DFT results

Fe13 Ge3 (space group Pm-3m, No. 221), molybdenum on the iron site (site 1 of 4), 1 in every 26 substituted
functional: GAM
DOS near E_F (about ±0.4 eV): 0.769 states/eV per atom
electron spin polarization in an energy window around E_F: -41.82 %
net spin magnetic moment per cell: 58.89 Bohr magnetons
max. atomic spin moment m_s: 2.757 Bohr magnetons

Cu2 In2 Pd2 Ti1 Zr1 (space group P-4m2, No. 115), lead on the indium site (14-fold site), 1 in every 8 substituted
functional: DFT-r2SCAN
DOS near E_F (about ±0.4 eV): 0.395 states/eV per atom

Hf1 Mo1 Pt4 Si6 (space group Pm, No. 6), neutral silicon monovacancy (next to 2 Hf, 4 Pt and 2 Si), 24 atoms/cell
functional: DFT-HSE06
DOS near E_F (about ±0.4 eV): 0.216 states/eV per atom

ScAg8Zn2 (space group C2/m)
functional: HSEsol
DOS near E_F (about ±0.4 eV): 0.244 states/eV per atom

Co5 Zr1 (space group F-43m, No. 216), neutral zirconium monovacancy, 24 atoms/cell
functional: DFT-r2SCAN
DOS near E_F (about ±0.4 eV): 1.046 states/eV per atom
electron spin polarization in an energy window around E_F: -65.85 %
net spin magnetic moment per cell: 32.48 Bohr magnetons
max. atomic spin moment m_s: 2.023 Bohr magnetons

C2 N2 Nb1 Ti3 (space group Pm, No. 6)
functional: DFT-PBEsol
DOS near E_F (about ±0.4 eV): 0.350 states/eV per atom

Co3 Cu4 (space group R-3m, No. 166), nickel on the cobalt site (site 2 of 2), doped with 8.33% nickel
functional: r2SCAN+rVV10
DOS near E_F (about ±0.4 eV): 0.576 states/eV per atom
electron spin polarization in an energy window around E_F: -48.08 %
net spin magnetic moment per cell: 20.17 Bohr magnetons
max. atomic spin moment m_s: 1.944 Bohr magnetons

Al7 Cu5 Zr1 (space group C2, No. 5)
functional: DFT-r2SCAN
DOS near E_F (about ±0.4 eV): 0.244 states/eV per atom

CaFeCoC2 (space group I-4m2), B substituting for C, 25% B
functional: AM05
DOS near E_F (about ±0.4 eV): 0.389 states/eV per atom

Co3IrAl4 (space group Im-3m)
functional: DFT-r2SCAN
DOS near E_F (about ±0.4 eV): 0.394 states/eV per atom

Co1 Rh2 Sc4 Zn1 (space group R-3m, No. 166)
functional: WC
DOS near E_F (about ±0.4 eV): 0.563 states/eV per atom

CaCoSi (space group P4/nmm)
functional: mBEEF
DOS near E_F (about ±0.4 eV): 0.502 states/eV per atom